Q: What does optPBE-vdW give for Li$_{2}$CdGeS$_{3}$Se (space group Cm, #8)?
A: The atomic volume is 22.5 Å³/atom.